r²SCAN predicts that orthorhombic YbSi (Cmcm) has an electronic density of states near the Fermi level (within about 0.2 eV) of 0.312 states/eV per atom. PBE predicts that monoclinic MoNb (P2/m) has an electronic density of states near the Fermi level (within about 0.2 eV) of 0.634 states/eV per atom.